Computed values

- MgGeO3 in P21/m, +3.6% biaxial (001) strain at constant perpendicular cell length: r2SCAN+D3(BJ) ΔE vs. the undeformed cell 27.49 meV per atom, mean biaxial stress (tension positive) 9.534 GPa
- rock-salt CdS, +1% biaxial (110) strain at constant perpendicular cell length: DFT-PBEsol ΔE vs. the undeformed cell 1.831 meV per atom, mean biaxial stress (tension positive) 1.835 GPa
- ordered AlP0.4As0.6 in I-4m2, +1% biaxial strain parallel to (110): DFT-PBEsol ΔE vs. the undeformed cell 1.529 meV per atom, mean biaxial stress (tension positive) 1.109 GPa
- MgCdS2 in R3m, -0.75% biaxial strain in the (0001) plane: DFT (LDA) ΔE vs. the undeformed cell 0.956 meV per atom, mean biaxial stress (tension positive) -0.802 GPa
- K3GeSe3 in C2/m, -3.6% biaxial strain parallel to (010): PET-MAD-S 1.6+D3(BJ) (machine-learned potential) ΔE vs. the undeformed cell 13.17 meV per atom, mean biaxial stress (tension positive) -1.998 GPa
- MgLaCuP2 in P3m1, -0.8% biaxial strain parallel to (11-20): r2SCAN+SOC ΔE vs. the undeformed cell 1.358 meV per atom, mean biaxial stress (tension positive) -1.337 GPa
- zinc-blende BP in F-43m, [110]–[001] shear strain: +3%: DFT-r2SCAN ΔE vs. the undeformed cell 6.470 meV per atom, shear stress 5.920 GPa
- K5H4F in R-3m, [0001]–[11-20] shear strain: +3.6%: SevenNet-0 (machine-learned potential) ΔE vs. the undeformed cell 1.006 meV per atom, shear stress 0.398 GPa